DFT results

crystal; space group; case; functional; remark; result; experiment
MoCrC₂ (10-10); P-3m1, trigonal; thickness t = 4.9 Å; PBE; doubtful; density of states within about 0.2 eV of the Fermi level 0.872 states/eV per atom; -
Na3As-type Li₃P; -; Se_P, 1 out of 6; r2SCAN; doubtful: the moment doesn't fit the electron count, so bands are partly filled on this k-mesh; "net spin moment of the cell 0.850 μB; largest spin moment on one atom 0.011 μB"; -
ZnIn2; I4/mcm; (101) surface, 4.3 Å film; PBE; -; density of states within about 0.2 eV of the Fermi level 0.609 states/eV per atom; -
Sb₄Se₃Te₃; Pm, monoclinic; -; PBE+D3(BJ); doubtful: the gap is so narrow that the bands may be crossed or inverted; computed band gap 0.1 eV; Sb2Se1.5Te1.5 (alloy): optical gap = 0.09 eV (optical properties)
Sc2AlInN4; Cmmm; -; revPBE; -; volume 11 Å³ per atom; -
TiCoGe; P31m, trigonal; -; PBE; -; "density of states within about 0.4 eV of the Fermi level 0.800 states/eV per atom; spin polarisation near the Fermi level 5.21 %; largest spin moment on one atom 0.289 μB"; -
AlB2-type ZrB₂ (11-20); -; thickness t = 4.7 Å; RPBE; doubtful: it includes the strain energy of another functional's geometry; surface energy 3.2 J/m²; -
InGaNAs (11-20); P3m1, trigonal; thickness t = 3.7 Å; PBE; -; "mean distance to the nearest neighbour 2.095 Å; distance between the film's outermost nuclei 3.053 Å; shortest distance between two atoms 1.879 Å"; -
InP (110); -; thickness t = 4.2 Å; PBE; doubtful: it includes the strain energy of another functional's geometry; surface energy 0.5 J/m²; surface energy = 0.86 J/m² (single crystal, (110) face, indentation bend fracture)
CdZnS₂ (11-20); R3m, rhombohedral; thickness t = 8.0 Å; PW91+U; -; ionization potential 6.2 eV; -
KInS₂ (11-20); R-3m, rhombohedral; thickness t = 7.9 Å; PBE+D3(BJ); -; electron affinity 2.8 eV; -
InGa2Al2As5; Imm2; neutral Ga vacancy (site 2 of 2), 30-atom cell; LDA; doubtful: the moment doesn't fit the electron count, so bands are partly filled on this k-mesh; "net spin moment of the cell 0.809 μB; largest spin moment on one atom 0.060 μB"; -
SnSi₅; P3m1, trigonal; Sb_Si (site 3 of 5), 1 out of 20; PBE; -; "lattice constant a 4.055 Å; lattice constant c 9.816 Å; mean distance from the doped site to its 4 nearest neighbours 2.634 Å; change in volume per atom 2.418 %"; -
TiNiAl₄; Amm2, orthorhombic; neutral Cᵢ, pure-element reservoirs, 36-atom supercell; TPSS; doubtful: it includes the strain energy of another functional's geometry; defect formation energy 0.5 eV; -
Li₂ZnGe (110); F-43m, cubic; thickness t = 8.6 Å; PBEsol; -; "mean distance to the nearest neighbour 2.556 Å; distance between the film's outermost nuclei 7.675 Å; shortest distance between two atoms 2.488 Å"; -
InGaAl₂O₆; R3, rhombohedral; neutral Al_In, 40-atom simulation cell; HSE06@PBE; -; "computed widest gap near the Fermi level 4.691 eV; computed gap between filled and empty levels 4.691 eV"; -
KLiTaNbO₆; R3, rhombohedral; -; PBEsol; -; volume 12 Å³ per atom; -
In2GaP3; P1; -; HSE06@PBE; -; computed band gap 1.6 eV; -
simple cubic Ge; Pm-3m; (111) surface, 6.2 Å film; PBEsol; doubtful; "mean distance to the nearest neighbour 2.460 Å; shortest distance between two atoms 2.460 Å"; -
AlCu; -; thin (11-20)-oriented layer, about 10 Å thick, with tin in place of the outermost aluminum; r2SCAN+D3(BJ); -; density of states within about 0.2 eV of the Fermi level 0.201 states/eV per atom; -
BiSbSeTe2; C2/m; sheet, 2 layers; HSE06; -; electron affinity 4.4 eV; -
Fe (001); Fm-3m, cubic; thickness t = 5.1 Å; PBEsol; doubtful; "mean distance to the nearest neighbour 2.369 Å; distance between the film's outermost nuclei 3.296 Å; shortest distance between two atoms 2.369 Å"; -
Zr₂OsCu; P4/mmm, tetragonal; -; MACE-MPA-0 (machine-learned potential); -; "shear modulus (Hill average) 52.42 GPa; Young's modulus (Hill average) 141.3 GPa; elastic constant C11 222.7 GPa; elastic constant C12 120.8 GPa; elastic constant C13 125.6 GPa; elastic constant C33 206.8 GPa"; -
CaSiTe₃; R3m, rhombohedral; isolated sheet, 2-layer slab; r2SCAN+rVV10; doubtful; work function 4.9 eV; -
wurtzite BN; -; S_N, 1 out of 18; PBEsol; -; substitution energy 8.3 eV; -
Y2Ga3Al3N8; Pm; -; PBEsol; -; mean electron mass 0.25 electron masses; -
rock-salt SrO; Fm-3m; (001) surface, 15.6 Å film; HSE06@PBE; -; computed band gap 3.8 eV; bulk SrO (NaCl type, Fm-3m): band gap = 6.0 eV (approximate)
Ga₃Al₂As₅ (100); Imm2, orthorhombic; thickness t = 8.1 Å; PBE; -; ionization potential 5.1 eV; -
MgO; P4₂/mnm, tetragonal; Ga_Mg, 1 out of 16; r2SCAN; doubtful: it includes the strain energy of another functional's geometry; substitution energy 3.5 eV; -
Cd4ZnS3Se2; Cm; Cl substituting for S (site 1 of 3), 1 in 9; r2SCAN; -; substitution energy 0.8 eV; -
Ag2Sb2Te3Se; I4/mmm; -; SevenNet-l3i5 (machine-learned potential); -; bulk modulus 55 GPa; -
In3Ga5Se8; -; sheet; PET-OMat-S+D3(BJ) (machine-learned potential); -; energy of formation -0.5 eV per atom; -